{"compound": "C₁₃H₁₆N₂O₃Pd", "space_group": "No. 2", "method": "r2SCAN+rVV10", "conduction-band density-of-states effective mass [m₀]": 6.8, "effective density of states for electrons at T = 300 K [cm^-3]": 4.5e+20, "splitting between the lowest and second-lowest conduction bands [eV]": 0.02, "hole effective mass [m₀]": 7.4, "hole density-of-states effective mass [m₀]": 5.2, "valence-band effective DOS at 300 K [cm^-3]": 3e+20}
{"compound": "CaIrGaAl", "space_group": "C2/m", "method": "r2SCAN meta-GGA", "single-crystal elastic constant C11 [GPa]": 88.1, "single-crystal elastic constant C12 [GPa]": 24.1, "single-crystal elastic constant C13 [GPa]": 30.1, "single-crystal elastic constant C22 [GPa]": 153, "single-crystal elastic constant C23 [GPa]": 70.9, "single-crystal elastic constant C33 [GPa]": 108}
{"compound": "Rh₃VMg₂", "space_group": "No. 65", "method": "r2SCAN meta-GGA", "plasma energy ħω_p [eV]": 2.38, "root mean square (RMS) electron velocity on the Fermi surface [×10⁵ m/s]": 3.37, "product of resistivity and mean free path [×10⁻¹⁶ Ω m²]": 33.0, "minimum plasma energy ħω_p [eV]": 2.26, "largest principal plasma frequency [eV]": 2.51, "product of resistivity and electron mean free path along the most favourable axis [×10⁻¹⁶ Ω m²]": 30.0}
{"compound": "C₂H₁₂ClNNa₂O₈P₂", "space_group": "No. 11", "method": "HSE06 hybrid DFT", "calculated minimum direct energy gap [eV]": 6.98, "calculated Eg (with SOC) [eV]": 6.98}
{"compound": "Cu2SnF8", "space_group": "C2/m", "method": "r2SCAN meta-GGA", "Cu spin moment magnitude (with SOC) [Bohr magnetons]": 0.77}
{"compound": "Co₂Nb₂Mg", "space_group": "No. 127", "method": "r2SCAN meta-GGA", "ρλ figure of merit along the worst transport axis [×10⁻¹⁶ Ω m²]": 31.3}
{"compound": "Co₄MnNb", "space_group": "No. 216", "method": "r2SCAN meta-GGA", "main component Vzz of the EFG tensor at Nb [×10²¹ V/m²]": 0.00, "main component Vzz of the EFG tensor at Mn [×10²¹ V/m²]": 0.00, "main component Vzz of the EFG tensor at Co [×10²¹ V/m²]": -5.44, "EFG asymmetry (Co)": 0.00, "magnitude of e²qQ/h at the Co site [MHz]": 55.3, "highest Co NQR frequency [MHz]": 11.8}
{"compound": "Sc6CoPt5", "space_group": "Cmmm", "method": "r2SCAN meta-GGA", "average Bader charge of Sc [e]": 1.65, "average Bader charge of Co [e]": -0.85, "average Bader charge of Pt [e]": -1.81}
{"compound": "Co₄YBaP₄", "space_group": "No. 123", "method": "r2SCAN meta-GGA", "color coordinate L*": 72, "color coordinate a*": 0.00, "color parameter b*": 8, "CIELAB chroma C*": 8}
{"compound": "Cu₃AgCl₄", "space_group": "No. 121", "method": "r2SCAN meta-GGA", "conduction-band effective mass [m₀]": 0.29}
{"compound": "UP2S6", "space_group": "P42/m", "method": "r2SCAN+rVV10", "local magnetic moment on U [Bohr magnetons]": 1.94}
{"compound": "Y2Pd4Al5", "space_group": "Fmmm", "method": "r2SCAN meta-GGA", "remark": "metallic, and in good metals electrons carry most of the heat", "K/G": 1.89, "longitudinal wave velocity [km s⁻¹]": 5.65, "transverse wave speed cT [km s⁻¹]": 3.15, "average sound speed v_avg [km s⁻¹]": 3.50, "θ_Debye [K]": 396, "lower limit of lattice thermal conductivity [W/mK]": 0.96}